We ran ωB97M-V//ωB97X-D3(BJ) on the gas-phase dissociation Mo(NtBu)2Br⁻ → Mo(NtBu)Br + NtBu⁻ (remark: not checked against measurements) and found that its D(0 K) is 5.81 eV.
We ran DD-r2SCAN on As on Ga's site next to interstitial H in zinc-blende GaAs in F-43m (in its lowest form at each charge) and found that its lowest diagonal component of the elastic dipole tensor in its principal axes, for charge state -1 and a Fermi level at the valence band edge (positive if it swells the crystal) is 6.3 eV, its P_2 (principal elastic dipole components ordered P_1 ≤ P_2 ≤ P_3, positive = expansive), q = -1, E_F = E_VBM is 6.3 eV and its largest principal value of the elastic dipole tensor in charge state -1 with the Fermi level at the VBM (positive for lattice expansion) is 7.5 eV.
When germanium in Fd-3m, #227 (in tension along [210], other stresses relaxed) is calculated with RPBE, the true stress σ at a tensile strain of 1% is 0.96 GPa, the true stress σ at a tensile strain of 2.5% is 2.31 GPa, the true stress σ at a tensile strain of 5% is 4.42 GPa, the true stress σ at a tensile strain of 7.5% is 6.20 GPa, the true stress σ at a tensile strain of 10% is 7.65 GPa and the true stress σ at a tensile strain of 12.5% is 8.89 GPa.
We ran r2SCAN+rVV10//rev-vdW-DF2 on dmap adsorbed on Ni/Si-terminated NiSi(111) (dmap: 1-dimethylamino-2-propoxide) (remark: the same calculation in rev-vdW-DF2 missed its lab check) and found that its formation energy referenced to gas-phase CH4, H2O, NH3 and H2 is 2.70 eV.
We ran PBE0-D3(BJ) on r2SCAN+rVV10 geometries on the reaction Si-C + H2S → Si-SH + H-C of one molecule with one Si-C bond in hydrogenated amorphous silicon carbonitride (SiCN:H) with 39% H (modelled as Si36N22C28H54) (at one 1.85 Å bond picked as typical, with the attacked Si bonded to 1 H, 1 N and 2 C, and the leaving C to 1 H and 3 Si at angles of 106°, 110° and 116° to the bond) (remark: not checked against measurements; the glass is a bond-switching model) and found that its insertion energy of the intact molecule from the gas phase to a site beside the bond in the empty glass is -0.31 eV.
We ran ωB97M-V//ωB97X-D3(BJ) on gaseous CF3SO3H (name: trifluoromethanesulfonic acid) (remark: not checked against measurements) and found that its adiabatic electron affinity for forming the anion as weakly bound fragments is 1.68 eV and its VDE (anion optimizes to a loose complex of fragments) is 5.20 eV.
When the gas-phase reaction VMeCl3 → VCl3 + Me is calculated with CCSD(T)//PBE0-D3(BJ) (remark: the program warned about an electronic state), the bond dissociation enthalpy, ΔH_298 is 198.4 kJ mol⁻¹.
We ran HSE06 on r2SCAN geometries on bulk ZnO (P63mc) in which boron occupies 2.78% of the zinc positions (impurity density 1.2×10²¹ cm⁻³) (periodic array of neutral dopants, at the undoped r2SCAN lattice, no spin-orbit coupling) (remark: this method missed its lab check) and found that its Burstein–Moss shift of the undoped host at the same electron concentration in the rigid-band approximation is 1.320 eV, its Drude effective mass of the dopant-free host with as many conduction electrons, modelled with rigid bands is 0.447 m₀ and its unscreened Drude plasma frequency of the pure host with equivalent rigid-band electron doping is 1.90 eV.
When Ti at the Σ7 (321)[-111] symmetric tilt grain boundary in bcc Mo (substituting for Mo, 2.69 solute atoms per nm²) is calculated with LAK + Landauer transport (remark: the same calculation in r2SCAN missed its lab check on pure metals' clean boundaries; the solute hardly binds there; the solute's site lies off the boundary plane; may not be converged), the additional specific resistance due to the solute is 0.108 fΩ m², the resistance–area product (RA) is 0.910 fΩ m², the 1 − T̄ (T̄ = mean electron transmission probability) is 51.0 % and the Landauer–Büttiker conductance per unit area is 0.5607 ×10¹⁵ S/m².
We ran r2SCAN ΔSCF on r2SCAN+rVV10 geometries on a surface Al atom (bonded to 3 N, and to O of the adsorbate; 0.1 Å below the adsorbate-free surface's top heavy atom) beside intact adsorbed iPrOH on bare AlN(10-10) surface (coverage 1.08 per nm²) (remark: its lab check passed, but had no case like this; its calibration, in a metal, may not carry over; at best metastable, as a reacted form is lower) and found that its Al 2p3/2 BE (vs. E_vac of the adsorbate-free surface, one-point calibration to experiment) is 78.12 eV.
We ran optB88-vdW//rev-vdW-DF2 on chlorine-assisted abstraction Si2H6* + Cl* → SiH3SiH2* + HCl* on Rh(111) precovered with 6.0 Cl per nm² (1.01 nm² cell) (remark: not checked against measurements; it may split as it lands; a bond is so stretched that an adsorbate may be little more than its pieces; an adsorbed state may be short-lived) and found that its surface reaction energy ΔE, each adsorbate in its own cell is -2.00 eV.
When I in place of one N atom in the top plane of the N-terminated ε-TaN(10-11) surface (I relaxes off the site) is calculated with BEEF-vdW on rescaled rev-vdW-DF2 geometries (remark: the same calculation in rev-vdW-DF2 missed its lab check on pure metals; metastable, as the impurity lies lower away from the site), the substitution energy (I taken from gaseous HI minus ½ H2, N returned to gaseous NH3 minus 3/2 H2) is -0.35 eV and the energy of the impurity at this site relative to the same kind of site 4.8 Å deep (negative means more stable here) is -10.87 eV.
We ran ωB97X-D3(BJ) on the post-reaction complex of the gas-phase protolysis CoCl2 + HI → CoClI + HCl (quartet) and found that its H-Cl bond distance (bond that forms during the reaction) is 1.29 Å and its Mayer bond order of the H–Cl bond formed in the reaction is 0.93.
We ran ωB97M(2)//PBE0-D3(BJ) on the gas-phase reaction VO(OiPr)3 + HF → VOF(OiPr)2 + iPrOH (remark: not checked against measurements; the barrier from the reactants' complex may be much higher) and found that its one-step enthalpic barrier at 298 K, measured from the isolated reactants is 5.9 kJ mol⁻¹.
We ran r²SCAN on an O atom (bonded to 1 In and 3 Zn at 1.93 to 2.22 Å) in InGaZnO4 (amorphous, low density, 5.53 g/cm³) (defect-free, quenched sample 7) (remark: such values missed their lab check; a learned potential made the glass) and found that its ¹⁷O NMR quadrupolar coupling parameter C_Q is 1.62 MHz and its η_Q is 0.55.
When the gas-phase ion-pair formation e⁻ + PtBr(CO)2 → Pt(CO)2⁺ + Br⁻ + e⁻ is calculated with B2GP-PLYP-D3(BJ)//ωB97X-D3(BJ) (remark: not checked against measurements), the thermochemical threshold E_th(0 K) is 7.45 eV.